Computed values

amorphous Al2O3 between TaN(001) electrodes, Al atom (bonded to 3 O at 1.74 to 2.04 Å and 1 N at 1.89 Å; 2.0 Å into the amorphous Al2O3 from the electrode's outer plane) in a stack | PBEsol ΔSCF on r2SCAN geometries (remark: atoms' shifts narrowly missed their lab check; one small model of the interface; the stack has a lower, rebuilt form; the oxide's binding energies are probably too high) | Al 2p XPS peak position in binding energy (EF = 0, calibrated to one measured peak) 75.25 eV
amorphous HfO2 on amorphous In3GaZn2O8, added Al atom (bonded to 5 O at 1.81 to 2.00 Å; 1.3 Å into the amorphous In3GaZn2O8 from the interface) at Al on In's site with added H (charge +1; 0.6 Å into the amorphous In3GaZn2O8 from the interface) in a stack | HSE06 ΔSCF (remark: atoms' shifts narrowly missed their lab check; one small model of the interface) | Al 2p peak position (binding energy, amorphous In3GaZn2O8 VBM at zero, calibrated to one experimental peak) 71.58 eV